DFT results

formula & space group & case & theory & remark & result \\
\hline
gaseous TiI & - & name: titanium monoiodide & CCSD(T)//ωB97X-D3(BJ) & - & first vertical ionization energy 6.91 eV \\
the transition state of the gas-phase ligand exchange Rh(hfac)(CO)2 + Al(CH3)3 → Rh(CH3)(CO)2 + Al(hfac)(CH3)2 & - & singlet path, step 1 of 2; hfac: hexafluoroacetylacetonate & ωB97X-D3(BJ) & - & length of the Rh–O bond that is cleaved in the reaction 2.08 Å; Mayer bond order (MBO) of the Rh–O bond cleaved during the reaction 0.46; length of the Al–C bond that is cleaved in the reaction 2.01 Å; Mayer bond order (MBO) of the Al–C bond cleaved during the reaction 0.88; r(Rh–C) for the bond made in the reaction 2.60 Å; rhodium-carbon bond order from Mayer analysis for the bond that the reaction forms 0.26 \\
silicon nitride wet-etch step in which aqueous H3O⁺ breaks the Si-N bond of the model cluster Si(NH2)2F-NHSiH3 by acid hydrolysis & - & 1 further explicit water, etchant at 1 mol/L, associative path & B3LYP-D4/C-PCM & this method missed its lab check; probably overstates the barrier, as another protonated group would leave first; with so few waters the separated reactants lie too high, so the etchant seems too reactive; ωB97M-V's Si-N barriers are far below those from measured etch rates & free-energy increase ΔG at 25 °C between the two states identified by ωB97M-V as setting the barrier 83.9 kJ mol⁻¹ \\
Si-terminated NiSi2(111) with an adlayer of CH2CHCH2 & - & A = 1.15 nm² & RPBE//rev-vdW-DF2 & not checked against measurements; the surface itself rearranges; a forced packing, past saturation & adlayer formation energy per adsorbate at 8.7/nm², with gaseous CH4 and H2 as reference states 4.52 eV; adlayer formation energy per adsorbate at 9.5/nm², with gaseous CH4 and H2 as reference states 5.03 eV \\
fluorine-terminated m-HfO2(001) with a bridging F density of 7.6 nm⁻² & - & surface O atom (bonded to 4 Hf; 2.5 Å below the surface's top heavy atom; one of 8 alike) & HSE06 ΔSCF on r2SCAN+rVV10 geometries & its lab check passed, but had no case like this; one of several forms of this termination; the surface is metastable, as it has a lower form & O 1s ionization potential (IP, relative to vacuum, aligned to one experimental line) 536.91 eV; oxygen 1s core-electron binding energy shift (ΔCEBE) from the same level in the substrate 0.43 eV \\
carbon (C) & Fd-3m, no. 227 & Ni_C & HSE06 & a charge may not be stable; this method missed its lab check & most positive stable charge 2 e \\
a-Ga2O3 & - & O atom (bonded to 3 Ga at 1.85 to 2.16 Å), quenched sample no. 1, free of defects & HSE06 on r2SCAN geometries & such values missed their lab check; a learned potential made the glass & NQCC C_Q for ¹⁷O -4.89 MHz \\
wurtzite gallium nitride & - & Ru_i, total magnetization (μB): 0 for q = +2, 1 for q = +1 & DD-r2SCAN & one charge is never the lowest (negative U); such values missed their lab check & photoluminescence linewidth at 0 K for recombination of a valence-band hole with the defect in charge state +1 0.46 eV \\
isolated neutral Mg–Rb atom pair & - & energies in the center-of-mass system, collision at zero impact parameter, lowest state found & scalar-relativistic MP2 & not checked against measurements & minimum internuclear distance at a collision energy of 1000 eV 0.4883 Å; minimum internuclear distance at a collision energy of 3000 eV 0.3181 Å \\
gas-phase reaction WOCl4(AsH3) → WOCl4 + AsH3 & - & - & CCSD(T)//PBE0-D3(BJ) & - & bond dissociation enthalpy (BDE) at 298 K 33.3 kJ mol⁻¹ \\
α-cristobalite SiO2(101) terminated by 4.9 non-geminal single silanol groups per nm² & - & reaction O-VOCl2* + H2O → O-VOCl(OH)* + HCl (co-reactant's ligand exchange; following O-H* + VOCl3 → O-VOCl2* + HCl; the grafted V is bonded to one O of the surface), surface supercell of 1.63 nm² & transition-state theory on rev-vdW-DF2//r2SCAN+rVV10 & r2SCAN+rVV10 missed its lab check on barriers; the products lie above the transition state & log10(rate/s⁻¹) per free site from the gas at 1 Torr, 100 °C 1.3; log10(rate/s⁻¹) per free site from the gas at 1 Torr, 200 °C 1.2; log10(rate/s⁻¹) per free site from the gas at 1 Torr, 300 °C 1.1; log10(rate/s⁻¹) per free site from the gas at 1 Torr, 400 °C 1.0; log10 of the surface reaction rate constant in s⁻¹, starting from the adsorbed state, at 100 °C 4.1; log10 of the surface reaction rate constant in s⁻¹, starting from the adsorbed state, at 200 °C 5.7 \\
bare TiN(100) & - & reaction MoOCl4 → MoOCl3* + Cl* at a full inhibitor layer of acetylacetone (enol) (bound by Hacac → C5H7O2* + ½ H2; 3.4 per nm²), less one molecule per cell,, 1.78 nm² cell & r2SCAN+rVV10 & not checked against measurements; its electronic state is in doubt & final-state energy with products adsorbed, relative to reactants at infinite separation -3.37 eV \\
amorphous oxide with a metal composition of In:Ga:Zn = 5:1:6 & - & O atom (neighbours Zn at 2.00 Å (which has 3 O), In at 2.09 Å (5 O), Zn at 2.17 Å (5 O), Zn at 2.19 Å (4 O); 2.9 Å from the defect) at an O vacancy (charge 0; the missing O was bonded to 2 In and 2 Zn; nearest metals In at 1.6 Å, Zn at 1.8 Å, Zn at 2.1 Å, In at 2.3 Å and Ga at 3.7 Å) & r²SCAN & not checked against measurements; a learned potential made the glass; with the core hole its sign may differ & O 1s XPS binding energy shift (initial-state approximation) referenced to the mean of all O sites in the defect-free film 0.14 eV; O 1s binding energy shift in the initial-state approximation, relative to the same atom without the defect 0.38 eV \\
amorphous Si3N4 with 4.3 NH2 and 4.3 NH per nm² & - & reaction [C5H7O2]* + Ru(tmm)(CO)3 → [C5H7O2]Ru(tmm)(CO)2* + CO (Ru(tmm)(CO)3 = tricarbonyl(trimethylenemethane)ruthenium) at a full inhibitor layer of acetylacetone (enol) (bound by Hacac + NH2* → C5H7O2* + NH3; 3.4 per nm²), 1.16 nm² cell & optB88-vdW//r2SCAN+rVV10 & not checked against measurements; from a constrained structure, not a true saddle; its edge-sharing tetrahedra may be unusually reactive; one patch of a glass that a learned potential made; the slab has a lower form & transition-state energy relative to the separated reactants 1.21 eV; transition-state energy relative to the adsorbed state 1.85 eV \\
isolated neutral Al–Hg atom pair & - & for the lowest-energy unrestricted determinant found & scalar-relativistic r2SCAN & - & net number of unpaired electrons at 0.25 Å 1; net number of unpaired electrons at 0.3 Å 1; net number of unpaired electrons at 0.35 Å 1; net number of unpaired electrons at 0.4 Å 1; net number of unpaired electrons at 0.45 Å 1; net number of unpaired electrons at 0.5 Å 1 \\
diffusion of subsurface H toward the Mo(110) surface & - & weakest-bound of 8 H adatoms per supercell (14.3 atoms/nm²), from its preferred site 2.15 to 4.3 Å below the surface to its preferred subsurface site in the top 2.15 Å, others still adsorbed & r2SCAN+rVV10 on rescaled rev-vdW-DF2 geometries & not checked against measurements & overall electronic energy barrier (w/o ZPVE) 0.31 eV \\
otherwise clean Si0.5Ge0.5(001)-2x1 & - & reaction H* + H* → H2(g) (recombinative desorption) at neighbouring atoms of two dimers in one row (Si-H and Si-H), surface supercell of 2.46 nm² & RPBE//r2SCAN+rVV10 & not checked against measurements; one random arrangement of the alloy & energy of reaction to the separated products 1.40 eV; reaction energy ΔE before by-product desorption, products adsorbed 1.44 eV; E_des of the gaseous product -0.04 eV \\
bare Cu(111) & - & tricarbonyl(2,3-dimethylbutadiene)ruthenium adsorbed on a full inhibitor layer of butanethiol (bound by BuSH → C4H9S* + ½ H2; 6.1 per nm²), less one molecule per cell,, 1.48 nm² cell, gas at 10 Pa & transition-state theory on rev-vdW-DF2//r2SCAN+rVV10 & not checked against measurements; with estimated vibrations & common logarithm of the fraction of sites occupied by the intact molecule at equilibrium at 250 °C, disregarding reactions -10.4 \\
tetragonal HfO2:Gd,Ta (P42/nmc, 6.25% Gd and 6.25% Ta relative to all cations) & - & fully relaxed Hf28Gd2Ta2O64 supercell, one special quasi-random structure & HSE06 on r2SCAN+rVV10 geometries & the same calculation in r2SCAN+rVV10 missed its lab check; the tetragonal cell is distorted, and is tetragonal only on average & ΔE relative to the polar Pca2_1 phase 46.6 meV per formula unit \\
gas-phase dissociation SnMeI⁺ → SnMe + I⁺ & - & - & ωB97M-V//ωB97X-D3(BJ) & not checked against measurements & E_diss at 0 K 4.75 eV \\
La,Ce-codoped polar orthorhombic (Pca2_1) Hf0.5Zr0.5O2 with La on 6.25% and Ce on 3.12% of the cation sites and compensating vacancies on 1.56% of the O sites & - & fully relaxed, one Zr15Hf14La2CeO63 special quasirandom structure (SQS), single-domain, x_1 along the long axis and x_3 along P, with P referenced to fluorite & HSE06 & not checked against measurements & d33 piezoelectric coefficient -1.9 pm/V; d31 piezoelectric coefficient -3.9 pm/V; d32 piezoelectric coefficient -2.0 pm/V; d15 piezoelectric coefficient -4.6 pm/V; d24 piezoelectric coefficient 6.6 pm/V; d33,f (clamped film, along c) -3.60 pm/V \\
cobalt (Co) & P63/mmc, no. 194 & suspended 0.56 nm diameter [10-10]-oriented nanowire, 10-atom repeat unit & r2SCAN on rescaled PBEsol geometries & not checked against measurements & energy per atom relative to the bulk crystal at 0 K 1.306 eV/atom; excess energy normalized by the nominal surface area at 0 K 2.77 J/m² \\
bare Ge(100), with buckled dimers (p(2×2)) & - & surface Ge atom (bonded to 3 Ge, and to C of the adsorbate; 0.4 Å below the adsorbate-free surface's top heavy atom) beside reacted GaMe3 (split into C2H6Ga (on Ge) and CH3 (on Ge)), coverage 0.78 per nm² & r2SCAN+rVV10 & other products may be lower & shortest Ge–Ge bond length 2.46 Å; upper end of the Ge–Ge bond-length range 2.51 Å; Ge–C bond length to the adsorbate 1.97 Å \\
w-Zn0.67Mg0.33O with Na at 4.17% of the metal sites and charge-balancing vacancies at 2.08% of the O sites & - & fully relaxed Zn30Mg16Na2O47 supercell, one special quasi-random structure & r2SCAN+rVV10 & - & cell volume normalised by the number of cation sites 23.74 Å^3; unit-cell c/a ratio 1.583; average internal parameter u 0.3875 \\
the reaction HCHO* → HCO* + H* on Si-terminated tetragonal MoSi2(112) & - & - & RPBE//rev-vdW-DF2 & - & activation energy from the adsorbed reactant 1.27 eV; E_a,app (from the gas-phase reactant) 0.09 eV \\
L12 ZnPt3 & Pm-3m, no. 221 & - & optB88-vdW//rev-vdW-DF2 & not checked against measurements & harmonic formation enthalpy at 298 K -0.319 eV/atom \\
tungsten disilicide (WSi2) & I4/mmm, no. 139 & C11b structure, uniaxial tension along [001], all other stress components relaxed & r²SCAN & past the first instability in r2SCAN & volumetric strain at a tensile strain of 10% 6.6 %; volumetric strain at a tensile strain of 12.5% 8.2 %; volumetric strain at a tensile strain of 15% 9.8 %; volumetric strain at a tensile strain of 17.5% 11.6 %; volumetric strain at a tensile strain of 20% 13.4 % \\
aqueous conversion of [Sc(OH)(H2O)5]²⁺ (octahedral, singlet) to [Sc(OH)(H2O)7]²⁺ (dodecahedral, singlet) & - & any H2O consumed or released counted as liquid water & ωB97M-V/SMD//B3LYP-D4 with 12 explicit outer waters and a learned potential's vibrations & not checked against measurements; unsure by about 10 kJ/mol & change in standard Gibbs free energy at 25 °C 13.0 kJ mol⁻¹ \\
Pt(CH3)2(CO)* → Pt(CH3)2* + CO* step on the Si-terminated PtSi(011) surface, indexed with b < a < c & - & - & harmonic transition-state theory on optB88-vdW//rev-vdW-DF2 & the same calculation in rev-vdW-DF2 missed its lab check on barriers & log10 of the forward rate constant in s⁻¹ at 200 °C 9.4; log10 of the forward rate constant in s⁻¹ at 300 °C 10.0; log10 of the forward rate constant in s⁻¹ at 400 °C 10.4 \\
AuSrSi3 & I4mm, no. 107 & r2SCAN-optimized geometry & PBEsol + Boltzmann transport with a constant mean free path & the same calculation in r2SCAN missed its lab check; so anisotropic that a polycrystal's value can lie far from the mean & effective carrier density derived from the magnitude of the averaged Hall coefficient at 295 K 0.921 ×10²² cm⁻³; μ_Hall/ℓ (T = 295 K, MFP ℓ in nm) 3.89 cm2/V·s \\
F-43m 3C-SiC with 0.926% In occupancy of the C site (4.5×10²⁰ cm⁻³) & - & neutral dopants in a periodic supercell, undoped r2SCAN lattice parameters, without SOC & TASK on r2SCAN geometries & not checked against measurements & spin-down (minority) shift on doping of the lowest branch of the split conduction band edge -0.088 eV; spectral weight carried by the lowest level split from the bottom of the conduction band, for minority spin 32 %; dopant-induced shift ΔE of the second-lowest sublevel of the minority-spin conduction-band edge 0.053 eV; spectral weight of the second-lowest minority-spin level derived from the conduction-band edge 65 % \\
titanium disilicide (TiSi2) & Fddd, no. 70 & Ru_Ti, rich limits from the elemental reference phases or the onset of spontaneous vacancy formation, neglecting secondary compound phases & r²SCAN & not checked against measurements & solution energy of Ru under Ti-rich conditions, relative to bulk Ru 0.40 eV; solution energy of Ru under Si-rich conditions, relative to bulk Ru -1.19 eV \\